Computed values

| Formula | Symmetry | System | Functional | Result |
|---|---|---|---|---|
| Ge3Si | R3m | In substituting for Ge (site 4 of 12), 1 in 36 | r²SCAN | lattice constant a 3.983 Å; lattice constant c 77.87 Å; mean distance from the doped site to its 4 nearest neighbours 2.554 Å; change in volume per atom 1.065 % |
| GaRh6Cr | P4/mmm | - | r²SCAN | lattice constant a 3.786 Å; lattice constant c 7.591 Å |